Computed values

Within r2SCAN meta-GGA, a Zn atom (bonded to 4 O; 3.34 Å from the defect) at an O vacancy holding one H (charge +1; as H on metal; the missing O was bonded to 1 In, 2 Ga and 1 Zn; nearest metals Ga at 2.0 Å, Ga at 2.0 Å, Zn at 2.1 Å, In at 2.4 Å and Zn at 3.7 Å) in low-density non-crystalline InGaZnO4 (mass density 5.24 g/cm³) (remark: such values missed their lab check; a learned potential made the glass; the structure isn't a minimum in HSE06) is found to have a QCC C_Q for Zn-67 of -23.6 MHz and an asymmetry parameter η of the electric field gradient tensor of 0.17.